Relaxed structures from a DFT study of H on P's site in InAlP2 (P-4m2)

They can include metastable forms and reference structures, such as a clean host or a free molecule. Learned potentials proposed many of the starting structures, and made any amorphous part.

A periodic cell (Al12HIn12P23, charge +2), relaxed in r2SCAN:
48
Lattice="-4.0164 -8.0328 -5.6938 4.0164 -8.0328 5.6938 -8.0328 4.0164 5.6938" pbc="T T T"
Al -6.031 -6.016 -2.95
P -2.077 -12.054 -1.584
P -5.989 -7.997 -1.61
P -5.991 -4.047 -1.596
P -2.006 -8.059 -1.528
P -2 -4.011 -1.528
In -7.988 -8.019 -0.033
In -4.044 -8.012 0.012
In -7.971 -4.074 -0.008
In -4.036 -4.044 0.023
P -4.021 -10.03 1.539
P -7.923 -2.026 1.506
P -3.989 -2.013 1.535
H -0.759 -14.016 1.616
P -0.012 -10.081 1.597
P -7.998 -6.044 1.557
P -4.013 -6.034 1.573
P -0.006 -6.025 1.561
P 0.01 -1.968 1.584
Al -6.025 -10.033 2.818
Al -9.994 -6.014 2.82
Al -2.048 -10.048 2.868
Al -6.009 -6.026 2.867
Al -2.011 -6.022 2.861
Al -5.952 -2.014 2.867
Al -2.021 -1.997 2.86
Al -9.535 -2.021 3.155
P -5.974 -12.02 4.143
P -2.016 -8.037 4.133
P 1.95 -8.03 4.105
P -2.019 -4.007 4.126
P -6 0.005 4.142
P -6.001 -8.065 4.168
P -6.016 -4.024 4.154
In -8.081 -7.819 5.524
In -3.986 -7.999 5.715
In -0.039 -8.033 5.706
In -7.995 -4.028 5.728
In -4.006 -4.007 5.694
In -0.051 -4.004 5.701
In -7.98 0.004 5.721
P -0.028 -6.014 7.222
P -4 -1.991 7.225
P -4 -6.005 7.256
Al -5.993 -6.048 8.518
Al -1.997 -6.029 8.545
Al -6.004 -2.004 8.496
In -4.037 -4.264 11.179

A periodic cell (Al12HIn12P23), relaxed in r2SCAN:
48
Lattice="-4.0164 -8.0328 -5.6938 4.0164 -8.0328 5.6938 -8.0328 4.0164 5.6938" pbc="T T T"
H -4.005 -6.003 -2.891
Al -5.881 -6.01 -2.666
Al -2.129 -6.013 -2.651
P -2.02 -12.061 -1.668
P -6.009 -8.056 -1.522
P -2.027 -8.081 -1.533
P -6.018 -3.968 -1.498
P -2.025 -3.955 -1.523
In -4.009 -8.058 0.034
In -8.096 -3.996 -0.014
In -4.017 -3.98 0.052
P 0.03 -10.287 1.45
P -0.031 -6.028 1.445
P -3.957 -10.078 1.524
P -8.055 -6.014 1.511
P -4.021 -6.028 1.549
P -0.031 -1.768 1.461
P -8.216 -1.994 1.566
P -4.07 -1.973 1.577
Al -5.98 -10.053 2.769
Al -1.941 -10.066 2.81
Al -10.077 -6.004 2.78
Al -6.053 -6.037 2.816
Al -1.994 -6.034 2.817
Al -6.128 -2.004 2.831
Al -2.006 -1.981 2.813
P 1.987 -8.04 4.031
P -6.023 -12.042 4.067
P -6.016 -8.063 4.067
P -1.974 -8.05 4.11
P -6.037 -4.027 4.1
P -1.966 -4.012 4.09
P -6.037 0.017 4.097
In -8.059 -11.607 5.593
In -8.044 -8.49 5.589
In -4.026 -8.054 5.635
In -3.994 -4.014 5.623
In 0.057 -4.04 5.647
In 0.046 -8.027 5.667
In -8.018 -4.135 5.681
In -4.047 0 5.671
In -8.017 0.122 5.687
P -3.954 -6.032 7.174
P -4.008 -2.02 7.19
P 0.187 -6.022 7.252
Al -6.067 -2.019 8.439
Al -5.991 -6.048 8.457
Al -1.932 -6.018 8.486

A periodic cell (Al12HIn12P23, charge -2, atomic moments summing to 0.9 μB), relaxed in r2SCAN with forces of up to 0.11 eV/Å left:
48
Lattice="-4.0164 -8.0328 -5.6938 4.0164 -8.0328 5.6938 -8.0328 4.0164 5.6938" pbc="T T T"
Al -5.783 -6.01 -2.99
Al -2.214 -6.02 -2.938
H -3.986 -6.017 -2.824
P -1.938 -12.073 -1.562
P -6.014 -8.019 -1.625
P -1.996 -8.04 -1.601
P -6.037 -4.019 -1.606
P -2.002 -4.009 -1.595
In -4.011 -8.053 -0.061
In -8.074 -4 -0.069
In -4.026 -4.003 -0.059
In -0.011 -15.631 0.247
In 0.002 -12.492 0.257
P 0.019 -10.11 1.518
P -4.002 -10.049 1.51
P -8.04 -6.021 1.495
P -4.023 -6.031 1.5
P 0.004 -6.027 1.498
P -8.112 -2.01 1.531
P -4.023 -2.004 1.517
P 0.013 -1.94 1.517
Al -6.014 -10.046 2.818
Al -1.98 -10.04 2.811
Al -10.041 -6.057 2.832
Al -6.04 -6.062 2.811
Al -2.007 -6.032 2.796
Al -6.063 -2.01 2.785
Al -1.987 -2.008 2.805
P -6.1 -12.036 4.123
P -6.088 -8.052 4.122
P -2.01 -8.029 4.111
P 2.061 -8.013 4.135
P -6.022 -4.026 4.085
P -1.992 -4.023 4.097
P -6.03 0.003 4.085
In -4.058 -8.05 5.64
In -4.007 -4.02 5.648
In 0.05 -4.043 5.646
In -4.003 0.004 5.629
In 0.03 -8.002 5.654
In -8.029 -4.073 5.663
In -8.033 0.052 5.664
P -4.013 -6.028 7.2
P 0.061 -6.017 7.246
P -4.015 -2.004 7.19
Al -6.02 -5.993 8.529
Al -1.994 -5.992 8.504
Al -6.031 -2.01 8.52

A periodic cell (Al12HIn12P23, charge -4), relaxed in r2SCAN with forces of up to 0.13 eV/Å left:
48
Lattice="-4.0164 -8.0328 -5.6938 4.0164 -8.0328 5.6938 -8.0328 4.0164 5.6938" pbc="T T T"
In -3.996 -7.606 -5.138
Al -5.677 -6.025 -3.216
Al -2.354 -6.04 -3.223
H -4.01 -5.995 -2.658
P -6.023 -8.023 -1.683
P -1.98 -8.025 -1.671
P -6.057 -4.033 -1.67
P -1.992 -4.042 -1.667
P -1.884 -12.083 -1.502
In -4.003 -8.057 -0.133
In -8.064 -3.98 -0.101
In -4.024 -4.01 -0.15
In -3.951 -12.086 -0.037
In 0.024 -12.472 0.527
P -4.026 -10.029 1.502
P -8.029 -6.022 1.479
P -4.015 -6.029 1.454
P 0.021 -6.033 1.508
P 0.035 -2.059 1.534
P -8.056 -2.013 1.521
P -3.988 -2.026 1.478
P 0.007 -10.003 1.561
Al -6.022 -2.008 2.748
Al -6.034 -10.038 2.849
Al -1.998 -10.019 2.814
Al -6.022 -6.076 2.793
Al -2.008 -6.035 2.779
Al -1.966 -2.041 2.793
Al 1.983 -9.966 2.883
Al -10.031 -6.103 2.85
Al 2.011 -6.028 2.879
P -6.115 -8.032 4.146
P -2.03 -8.01 4.122
P -6.013 -4.025 4.071
P -1.998 -4.039 4.107
P -6.023 -0.002 4.075
P -6.149 -12.027 4.161
P 2.115 -7.996 4.208
In -8.055 -4.054 5.638
In -8.061 0.007 5.629
In -3.975 0 5.606
In -4.078 -8.044 5.656
In 0.037 -7.978 5.655
In -4.016 -4.023 5.66
P -4.054 -6.013 7.221
P -4.029 -2 7.198
P 0 -6.013 7.264
Al -2.029 -5.963 8.512

A periodic cell (Al12HIn12P23, charge -3, atomic moments summing to 0.4 μB), relaxed in r2SCAN with forces of up to 0.12 eV/Å left:
48
Lattice="-4.0164 -8.0328 -5.6938 4.0164 -8.0328 5.6938 -8.0328 4.0164 5.6938" pbc="T T T"
In -3.82 -7.575 -5.278
Al -2.272 -6.115 -3.101
Al -5.747 -5.918 -3.116
H -4.005 -5.999 -2.758
P -6.012 -7.976 -1.689
P -1.997 -4.067 -1.652
P -1.959 -12.073 -1.563
P -1.977 -8.059 -1.621
P -6.046 -3.992 -1.616
In -4.014 -8.046 -0.108
In -8.058 -3.995 -0.078
In -4.011 -4.013 -0.101
In -0.169 -12.502 0.424
P -4.015 -10.024 1.502
P -8.034 -6.028 1.49
P -4.033 -6.036 1.488
P 0.011 -6.038 1.508
P -8.068 -2.023 1.53
P -4.004 -2.012 1.491
P 0.016 -1.986 1.499
P 0.025 -10.069 1.562
Al -6.022 -10.037 2.834
Al -1.99 -10.006 2.822
Al -10.047 -6.082 2.823
Al -6.045 -6.095 2.83
Al -2.014 -6.024 2.789
Al -6.036 -2.02 2.768
Al -1.979 -1.994 2.784
Al 2.013 -9.992 2.891
Al 2.01 -6.039 2.852
P -6.085 -12.049 4.107
P -2.022 -8.002 4.127
P -6.018 -4.036 4.084
P -2.008 -4.007 4.087
P -6.021 -0.01 4.078
P -6.156 -8.069 4.184
P 2.142 -7.993 4.21
In 0.054 -7.985 5.649
In 0.028 -4.038 5.645
In -8.049 0.017 5.635
In -3.977 0.009 5.603
In -4.086 -8.055 5.654
In -8.035 -4.078 5.663
In -4.012 -4.025 5.658
P -4.036 -6.025 7.216
P 0.022 -6.008 7.243
P -4.017 -1.998 7.186
Al -2.007 -5.999 8.492

A periodic cell (Al12HIn12P23, charge -1, atomic moments summing to 0.3 μB), relaxed in r2SCAN with forces of up to 0.12 eV/Å left:
48
Lattice="-4.0164 -8.0328 -5.6938 4.0164 -8.0328 5.6938 -8.0328 4.0164 5.6938" pbc="T T T"
H -3.906 -5.999 -2.965
Al -5.849 -5.944 -2.888
Al -2.12 -6.043 -2.766
P -2.021 -12.069 -1.631
P -5.999 -7.983 -1.602
P -1.986 -8.075 -1.53
P -6.034 -3.985 -1.53
P -1.996 -3.997 -1.527
In -0.084 -12.571 0.047
In -4.014 -8.045 -0.019
In -8.074 -3.996 -0.02
In -4.019 -3.989 0.009
P 0.016 -10.287 1.495
P -3.987 -10.055 1.512
P -8.045 -6.021 1.516
P -4.031 -6.032 1.536
P -0.017 -6.037 1.471
P 0 -1.785 1.482
P -8.129 -2.002 1.566
P -4.04 -1.978 1.55
Al -1.975 -10.063 2.82
Al -5.997 -10.045 2.793
Al -6.051 -6.057 2.834
Al -10.053 -6.015 2.814
Al -2.006 -6.025 2.807
Al -6.08 -2.011 2.824
Al -1.994 -1.955 2.807
P -6.027 -12.046 4.077
P -6.077 -8.071 4.123
P -1.999 -8.036 4.105
P 2.013 -8.034 4.079
P -6.029 -4.034 4.109
P -1.986 -3.995 4.079
P -6.026 0.007 4.106
In -4.047 -8.059 5.645
In -3.997 -4.016 5.639
In -4.001 0.013 5.641
In -8.01 -11.596 5.682
In 0.024 -8.005 5.665
In -8.01 -4.151 5.702
In 0.021 -4.04 5.652
In -8.012 0.107 5.694
P -4.005 -6.032 7.19
P 0.062 -6.013 7.247
P -4.01 -2.006 7.189
Al -6.012 -6.052 8.509
Al -1.991 -6.021 8.491
Al -6.055 -2.02 8.471

A periodic cell (Al12HIn12P23, charge +1, atomic moments summing to 0.5 μB), relaxed in r2SCAN with forces of up to 0.12 eV/Å left:
48
Lattice="-4.0164 -8.0328 -5.6938 4.0164 -8.0328 5.6938 -8.0328 4.0164 5.6938" pbc="T T T"
Al -6.148 -6.01 -2.843
P -2.025 -12.074 -1.582
P -6.023 -8.015 -1.566
P -6.02 -4.019 -1.554
P -2.003 -8.05 -1.536
P -2.005 -3.999 -1.529
In -8.02 -8.035 0
In -4.037 -8.006 0.005
In -8.015 -4.05 -0.004
In -4.037 -4.036 0.025
P 0.007 -10.213 1.529
P -3.987 -10.041 1.505
P -0.005 -6.029 1.512
P -7.927 -2.004 1.507
P -3.981 -2.003 1.538
P 0.026 -1.848 1.536
P -8.011 -6.031 1.555
P -4.013 -6.029 1.569
H -0.884 -14 1.784
Al -2.004 -10.065 2.828
Al -5.978 -10.04 2.799
Al -10.007 -6.024 2.83
Al -1.991 -6.024 2.835
Al -1.985 -1.979 2.836
Al -6.019 -6.031 2.861
Al -5.953 -2.009 2.865
Al -9.551 -2.006 3.142
P -5.971 -12.028 4.107
P -5.982 -8.067 4.124
P -1.983 -8.045 4.099
P 1.988 -8.027 4.11
P -6.01 -4.025 4.142
P -1.993 -4.003 4.1
P -6.014 0.008 4.142
In -8.01 -11.852 5.611
In -8.024 -8.273 5.638
In -3.976 -8.004 5.662
In -0.007 -8.031 5.683
In -7.992 -4.103 5.725
In -3.987 -4.004 5.676
In -0.011 -4.021 5.67
In -7.993 0.076 5.728
P -4.018 -6.018 7.225
P -0.073 -6.019 7.221
P -3.995 -2.009 7.236
Al -6.008 -6.037 8.509
Al -2.041 -6.028 8.539
Al -6.03 -2.017 8.494

A periodic cell (Al12HIn12P23, charge +2), relaxed in r2SCAN:
48
Lattice="-4.0164 -8.0328 -5.6938 4.0164 -8.0328 5.6938 -8.0328 4.0164 5.6938" pbc="T T T"
Al -6.504 -6.048 -2.579
P -2.031 -12.077 -1.6
P -6.015 -8.061 -1.557
P -6.011 -4.032 -1.56
P -2.005 -8.065 -1.541
P -2.007 -4.01 -1.533
In -4.015 -8.013 0.02
In -8.044 -4.056 0.014
In -4.016 -4.076 0.034
H -0.037 -14.076 0.609
P -0.009 -10.206 1.534
P -4.014 -10.054 1.51
P -8.017 -6.05 1.545
P -0.01 -6.041 1.511
P -7.932 -2.011 1.501
P -3.994 -2.03 1.527
P 0.015 -1.878 1.538
P -4.019 -6.051 1.58
Al -6.008 -10.057 2.802
Al -2.031 -10.07 2.808
Al -10.013 -6.03 2.818
Al -1.991 -6.043 2.835
Al -2.005 -2.022 2.813
Al -6.03 -6.05 2.861
Al -5.962 -2.03 2.858
Al -9.533 -2.02 3.158
P -6.002 -12.043 4.119
P -6.006 -8.083 4.126
P -2 -8.067 4.097
P 1.983 -8.042 4.099
P -6.023 -4.043 4.134
P -2.002 -4.024 4.1
P -6.019 -0.004 4.128
In -8.04 -11.958 5.595
In -8.041 -8.163 5.595
In -0.01 -4 5.648
In -0.013 -8.088 5.66
In -3.993 -8.015 5.657
In -7.995 -4.103 5.724
In -4.002 -4.027 5.662
In -4.037 -0.037 5.711
In -7.994 0.054 5.723
P -4.037 -6.033 7.214
P -0.097 -6.038 7.172
P -4.01 -2.041 7.229
Al -6.018 -6.05 8.503
Al -2.07 -6.036 8.53
Al -6.037 -2.028 8.485

A periodic cell (Al12HIn12P23, charge +2), relaxed in r2SCAN:
48
Lattice="-4.0164 -8.0328 -5.6938 4.0164 -8.0328 5.6938 -8.0328 4.0164 5.6938" pbc="T T T"
Al -6.102 -5.939 -2.954
P -6 -7.958 -1.652
P -2.111 -12.078 -1.563
P -6.04 -4.014 -1.572
P -2.039 -8.081 -1.523
P -2.04 -4.036 -1.515
In -0.165 -12.046 0.015
In -0.002 -8.092 0.046
In -4.079 -8.014 0.013
In -8.017 -4.086 0.018
In -4.076 -4.066 0.04
In 0.021 -4.048 0.035
H -0.819 -13.686 1.509
P -4.072 -10.029 1.547
P -7.954 -2.035 1.518
P -4.02 -2.02 1.532
P -0.064 -10.111 1.61
P -8.032 -6.068 1.563
P -4.076 -6.054 1.597
P -0.048 -6.058 1.566
P -0.009 -1.997 1.588
Al 1.984 -10.087 2.832
Al -6.072 -10.039 2.839
Al -10.014 -6.048 2.841
Al -2.051 -1.985 2.845
Al -2.093 -10.022 2.877
Al -6.073 -6.07 2.916
Al -2.059 -6.016 2.862
Al -5.98 -2.038 2.869
Al -9.555 -2.044 3.173
P -5.991 -12.053 4.128
P -2.073 -8.02 4.147
P 1.915 -8.046 4.103
P -2.074 -3.992 4.12
P -6.034 -0.018 4.14
P -6.114 -8.109 4.241
P -6.059 -4.043 4.165
In -8.07 3.665 5.426
In -3.991 0.006 5.642
In -4.054 -8.014 5.717
In -0.078 -8.047 5.697
In -4.05 -4.022 5.706
In -0.106 -3.993 5.685
P -0.074 -6.014 7.198
P -4.034 -1.995 7.22
P -4.05 -6.024 7.265
Al -2.034 -6.057 8.533
Al -6.043 -2.011 8.496

A periodic cell (Al12HIn12P23, charge +1, atomic moments summing to 0.5 μB), relaxed in r2SCAN with forces of up to 0.11 eV/Å left:
48
Lattice="-4.0164 -8.0328 -5.6938 4.0164 -8.0328 5.6938 -8.0328 4.0164 5.6938" pbc="T T T"
Al -6.133 -5.936 -2.851
P -1.999 -12.073 -1.575
P -5.979 -7.967 -1.599
P -1.972 -8.047 -1.537
P -6.01 -3.974 -1.534
P -1.983 -3.992 -1.528
In -0.003 -12.336 0.009
In -4.009 -12.032 -0.031
In -7.978 -8.011 -0.02
In -4.009 -7.988 0
In -8.002 -4.037 0.012
In -4.015 -4.02 0.029
P 0.022 -10.208 1.532
P -3.968 -10.021 1.504
P 0.018 -6.027 1.514
P -7.901 -1.991 1.511
P -3.957 -1.985 1.535
P 0.058 -1.859 1.532
P -7.981 -6.023 1.559
P -3.994 -6.016 1.572
H -0.882 -13.768 1.751
Al -5.961 -10.026 2.798
Al -1.985 -10.033 2.833
Al -9.975 -6.026 2.834
Al -1.97 -5.998 2.835
Al -1.959 -1.951 2.825
Al -5.997 -6.036 2.877
Al -5.927 -2.001 2.864
Al -9.521 -2.001 3.148
P -5.932 -12.026 4.09
P -1.964 -8.015 4.103
P 2.013 -8.023 4.102
P -5.987 -4.018 4.141
P -1.974 -3.971 4.095
P -5.983 0.017 4.137
P -5.99 -8.072 4.152
In -7.966 -11.903 5.574
In -3.964 -7.994 5.659
In 0.019 -8.018 5.677
In -7.966 -4.102 5.727
In -3.965 -3.994 5.675
In -7.963 0.068 5.722
P -3.997 -6.008 7.225
P -0.049 -6.001 7.207
P -3.971 -1.989 7.221
Al -5.993 -6.033 8.504
Al -2.012 -6.024 8.527
Al -6.002 -2.006 8.49

A periodic cell (Al12HIn12P23), relaxed in r2SCAN with forces of up to 0.20 eV/Å left:
48
Lattice="-4.0164 -8.0328 -5.6938 4.0164 -8.0328 5.6938 -8.0328 4.0164 5.6938" pbc="T T T"
H -3.499 -6.023 -3.1
Al -6.234 -6.021 -2.661
Al -1.963 -6.026 -2.617
P -2.001 -12.059 -1.643
P -1.916 -8.095 -1.466
P -5.971 -8.042 -1.544
P -5.995 -4.003 -1.52
P -1.927 -3.964 -1.454
In -3.965 -12.038 -0.064
In -0.04 -15.605 -0.035
In -0.031 -12.541 -0.037
In -8.016 -8.036 0.007
In -3.949 -8.036 0.02
In -8.063 -4.01 0.017
In -3.968 -4.017 0.041
P 0.045 -10.32 1.498
P -3.967 -10.067 1.524
P -8.013 -6.024 1.545
P 0.005 -6.037 1.49
P 0.026 -1.754 1.502
P -4.004 -6.038 1.568
P -8.091 -2.005 1.582
P -4.031 -1.993 1.57
Al -5.97 -10.054 2.81
Al -1.95 -10.078 2.8
Al -10.03 -5.993 2.831
Al -1.972 -6.038 2.828
Al -1.974 -1.986 2.798
Al -6.021 -6.053 2.862
Al -6.056 -2.016 2.861
P -6.02 -12.036 4.123
P -6.02 -8.079 4.128
P -1.985 -8.066 4.103
P 1.999 -8.051 4.063
P -5.998 -4.039 4.136
P -1.966 -4.007 4.09
P -5.994 0.01 4.134
In -4.006 -8.06 5.666
In 0.029 -8.065 5.651
In -3.968 -4.022 5.658
In -7.95 -4.167 5.754
In -7.952 0.128 5.754
P -3.988 -6.039 7.207
P 0.014 -6.022 7.2
P -3.983 -2.025 7.219
Al -5.996 -6.074 8.518
Al -2.009 -6.017 8.537
Al -6.044 -2.024 8.479

A periodic cell (Al12HIn12P23), relaxed in r2SCAN with forces of up to 0.12 eV/Å left:
48
Lattice="-4.0164 -8.0328 -5.6938 4.0164 -8.0328 5.6938 -8.0328 4.0164 5.6938" pbc="T T T"
H -3.255 -6.034 -3.462
Al -2.023 -9.999 -2.859
Al -6.413 -6.025 -2.66
P -2.034 -12.052 -1.645
P -6.003 -8.03 -1.562
P -6.025 -4.019 -1.551
P -1.928 -8.073 -1.479
P -1.944 -3.984 -1.471
In -0.103 -15.579 -0.004
In -0.092 -12.543 -0.008
In -8.04 -8.037 0.02
In -3.969 -8.016 0.001
In -8.08 -4.006 0.018
In -3.99 -4.04 0.018
In 0.048 -8.19 0.069
In 0.043 -3.875 0.069
P 0 -10.328 1.503
P -4.02 -10.055 1.509
P -0.027 -6.034 1.476
P -4.017 -2.004 1.543
P 0.012 -1.735 1.501
P -8.038 -6.02 1.55
P -4.043 -6.038 1.57
P -7.989 -2 1.566
Al -6.007 -10.05 2.828
Al -2.002 -10.075 2.784
Al 1.982 -10.095 2.832
Al -2.002 -6.035 2.814
Al 1.944 -6.036 2.788
Al -1.983 -1.985 2.787
Al -6.053 -6.055 2.878
Al -6.005 -2.013 2.865
Al -9.891 -2.01 3.011
P -2.03 -8.063 4.088
P 1.965 -8.049 4.059
P -6.023 -4.035 4.147
P -2.009 -4.005 4.083
P -6.02 0.014 4.146
P -6.072 -12.024 4.156
P -6.073 -8.08 4.154
In -0.013 -8.07 5.632
In 0.01 -3.994 5.616
In -4.036 -8.051 5.666
In -3.999 -4.019 5.671
P -4.048 -6.036 7.217
P -0.106 -6.021 7.174
P -4.019 -2.023 7.236
Al -2.086 -6.005 8.558

A periodic cell (Al12HIn12P23, charge -1, atomic moments summing to 0.4 μB), relaxed in r2SCAN with forces of up to 0.30 eV/Å left:
48
Lattice="-4.0164 -8.0328 -5.6938 4.0164 -8.0328 5.6938 -8.0328 4.0164 5.6938" pbc="T T T"
H -3.396 -6.029 -3.228
Al -6.011 -5.886 -2.997
Al -1.912 -6.035 -2.663
P -5.976 -7.928 -1.66
P -2.035 -12.066 -1.613
P -1.927 -8.091 -1.476
P -6.035 -3.987 -1.543
P -1.945 -3.982 -1.461
In -7.976 -8.006 -0.057
In -4.006 -8.02 -0.038
In -8.057 -4.015 -0.006
In -4.018 -4.006 0.008
In -0.197 -12.674 0.158
P 0.001 -10.32 1.521
P -4.014 -10.035 1.504
P -8.025 -6.027 1.537
P -0.013 -6.044 1.491
P -4.03 -1.978 1.54
P 0.03 -1.776 1.5
P -4.044 -6.035 1.55
P -8.052 -2.006 1.563
Al -1.998 -10.054 2.814
Al 1.995 -10.092 2.832
Al -6.006 -10.035 2.822
Al -10.03 -6.011 2.839
Al -2.012 -6.014 2.807
Al -6.039 -2.016 2.845
Al -1.985 -1.933 2.79
Al -6.049 -6.082 2.88
P -6.014 -12.053 4.089
P -2.038 -8.029 4.095
P 1.975 -8.049 4.063
P -6.019 -4.042 4.131
P -2.017 -3.971 4.064
P -6.007 0.003 4.128
P -6.134 -8.092 4.194
In -8.046 -11.644 5.631
In -0.016 -8.02 5.64
In -0.021 -4.01 5.628
In -4.068 -8.05 5.654
In -3.998 -4.014 5.667
In -7.968 0.113 5.748
In -7.973 -4.183 5.757
P -4.034 -6.034 7.213
P -0.054 -6.01 7.191
P -4.007 -1.996 7.202
Al -2.034 -6.031 8.511
Al -6.058 -2.011 8.486

A periodic cell (Al12HIn12P23, charge -1, atomic moments summing to 0.4 μB), relaxed in r2SCAN with forces of up to 0.42 eV/Å left:
48
Lattice="-4.0164 -8.0328 -5.6938 4.0164 -8.0328 5.6938 -8.0328 4.0164 5.6938" pbc="T T T"
H -3.149 -5.984 -3.609
Al -6.145 -6.033 -2.998
Al -2.072 -9.947 -2.901
P -2.105 -11.99 -1.667
P -6.081 -7.98 -1.599
P -6.083 -4.033 -1.635
P -1.996 -8.016 -1.521
P -2 -3.945 -1.523
In -0.13 -12.483 -0.06
In -4.061 -7.987 -0.051
In -8.094 -3.982 -0.061
In -4.076 -3.985 -0.057
In -0.195 -15.446 0.048
In -0.011 -8.126 0.021
In -8.066 -7.984 -0.015
In -0.009 -3.829 0.023
P -0.056 -10.265 1.462
P -4.075 -10.018 1.476
P -8.076 -5.969 1.525
P -4.087 -5.987 1.51
P -0.074 -5.981 1.458
P -7.982 -1.971 1.513
P -4.05 -1.963 1.496
P -0.046 -1.691 1.471
Al -2.058 -10.062 2.766
Al -6.057 -10.011 2.813
Al 1.929 -10.034 2.803
Al -6.08 -5.998 2.832
Al -2.065 -5.996 2.779
Al 1.902 -5.987 2.78
Al -6.024 -1.96 2.831
Al -2.033 -1.933 2.782
Al -9.88 -1.964 2.944
P -2.084 -8.028 4.047
P -6.094 -8.014 4.11
P 1.9 -7.996 4.052
P -6.061 -3.984 4.119
P -2.068 -3.968 4.052
P -6.059 0.062 4.121
P -6.143 -11.971 4.156
In -4.076 -8 5.643
In -0.09 -7.989 5.62
In -0.064 -3.988 5.609
In -4.046 -3.968 5.659
P -4.095 -5.986 7.201
P -0.169 -5.978 7.18
P -4.072 -1.97 7.223
Al -2.121 -5.945 8.543

A periodic cell (Al12HIn12P23, charge -2), relaxed in r2SCAN:
48
Lattice="-4.0164 -8.0328 -5.6938 4.0164 -8.0328 5.6938 -8.0328 4.0164 5.6938" pbc="T T T"
Al -5.861 -5.763 -3.036
Al -2.026 -10.072 -2.851
H -3.822 -5.967 -2.907
Al -2.127 -6.093 -2.783
P -5.988 -7.875 -1.695
P -2.045 -12.079 -1.586
P -1.968 -8.1 -1.51
P -1.991 -4.022 -1.522
P -6.059 -3.928 -1.505
In -7.992 -7.992 -0.092
In -4.038 -8.018 -0.052
In 0.025 -8.172 0.048
In -8.088 -3.991 -0.012
In -4.027 -3.984 0.005
In -0.41 -12.676 0.401
P -4.02 -10.014 1.517
P -0.017 -6.052 1.516
P -8.054 -6.024 1.525
P -4.059 -6.027 1.548
P -4.047 -1.964 1.544
P 0.012 -1.853 1.493
P 0.01 -10.232 1.568
P -8.133 -2 1.576
Al -6.024 -10.024 2.832
Al -2.001 -10.002 2.847
Al -2.03 -6 2.818
Al 1.986 -6.035 2.823
Al -6.084 -2.019 2.825
Al -1.998 -1.91 2.794
Al 2.003 -10.036 2.881
Al -6.077 -6.11 2.882
P -6.011 -12.078 4.043
P -2.044 -7.988 4.141
P -6.045 -4.045 4.114
P -2.035 -3.95 4.073
P -6.038 -0.003 4.11
P -6.224 -8.096 4.223
P 2.082 -8.012 4.161
In -4.133 -8.05 5.648
In 0.024 -7.981 5.656
In -4.026 -4.008 5.662
In -0.039 -4.015 5.654
In -8.015 0.065 5.714
In -7.843 -11.604 5.8
P -4.054 -6.027 7.211
P -0.018 -5.999 7.233
P -4.02 -1.979 7.184
Al -2.03 -6.039 8.472

A periodic cell (Al12HIn12P23, charge -2), relaxed in r2SCAN with forces of up to 0.11 eV/Å left:
48
Lattice="-4.0164 -8.0328 -5.6938 4.0164 -8.0328 5.6938 -8.0328 4.0164 5.6938" pbc="T T T"
H -3.039 -6.044 -3.788
Al -6.13 -6.254 -3.051
Al -2.096 -9.955 -2.912
P -2.089 -11.971 -1.665
P -6.039 -4.154 -1.714
P -1.976 -3.966 -1.558
P -6.126 -8.092 -1.518
P -1.991 -8.013 -1.528
In -8.084 -4.019 -0.141
In -4.058 -4.006 -0.104
In -0.003 -8.117 0.031
In -4.061 -8.028 -0.041
In -0.012 -3.834 0.042
In -0.497 -15.17 0.506
P -0.02 -10.234 1.464
P -4.068 -10.059 1.497
P -8.072 -5.959 1.53
P -4.051 -5.992 1.479
P -0.048 -5.989 1.478
P -7.91 -2.014 1.491
P -4.008 -2.003 1.497
P -0.044 -1.707 1.467
Al -2.031 -10.128 2.755
Al 1.935 -9.993 2.842
Al -6.04 -5.974 2.794
Al -2.046 -6.046 2.785
Al 1.913 -6.008 2.843
Al -5.977 -1.955 2.835
Al -1.99 -2.007 2.805
Al -6.041 -10.065 2.877
Al -9.819 -1.987 2.902
P -2.079 -8.086 4.048
P -5.996 -7.976 4.039
P 1.961 -7.982 4.144
P -6.042 -3.979 4.125
P -2.055 -4.038 4.086
P -6.053 0.066 4.139
P -6.246 -11.962 4.283
In -8.043 -8.4 5.531
In -0.082 -8.015 5.628
In -0.029 -4.032 5.636
In -4.054 -8.008 5.668
In -4.036 -3.985 5.693
In -4.077 0.009 5.748
P -4.089 -5.997 7.24
P -0.203 -6.018 7.213
P -4.065 -2.002 7.287
Al -2.124 -5.887 8.61

A periodic cell (Al12HIn12P23, charge -2, atomic moments summing to 0.9 μB), relaxed in r2SCAN with forces of up to 0.37 eV/Å left:
48
Lattice="-4.0164 -8.0328 -5.6938 4.0164 -8.0328 5.6938 -8.0328 4.0164 5.6938" pbc="T T T"
H -2.969 -6.042 -3.844
Al -5.965 -5.992 -3.206
Al -2.054 -10.017 -2.882
P -6.045 -7.942 -1.666
P -6.069 -4.051 -1.666
P -2.088 -12.019 -1.618
P -2.005 -3.988 -1.554
P -1.996 -8.034 -1.541
In -4.071 -8.005 -0.058
In -8.068 -4.007 -0.074
In -4.083 -4.006 -0.071
In -0.012 -8.087 0.024
In -8.006 -7.996 -0.032
In -0.005 -3.911 0.005
In -0.251 -15.552 0.227
In -0.258 -12.502 0.224
P -0.054 -10.145 1.505
P -4.091 -10.013 1.513
P -8.057 -5.992 1.535
P -4.089 -6.004 1.521
P -0.063 -5.992 1.501
P -7.911 -1.999 1.512
P -4.005 -1.981 1.489
P -0.015 -1.854 1.495
Al -2.054 -10.037 2.797
Al 1.927 -10.021 2.82
Al -2.07 -5.998 2.798
Al 1.921 -5.999 2.82
Al -5.967 -1.983 2.83
Al -1.998 -1.955 2.795
Al -6.077 -10.017 2.884
Al -6.079 -6.051 2.877
Al -9.836 -2.002 2.892
P -2.109 -8.013 4.083
P 1.918 -8.013 4.076
P -6.048 -4.001 4.131
P -2.083 -3.976 4.083
P -6.026 0.033 4.127
P -6.169 -11.994 4.213
P -6.182 -8.038 4.214
In -0.084 -7.988 5.622
In -0.066 -3.99 5.628
In -4.108 -8.011 5.667
In -4.051 -3.989 5.699
P -4.075 -6.004 7.242
P -0.128 -5.986 7.192
P -4.062 -1.973 7.238
Al -2.079 -5.949 8.569
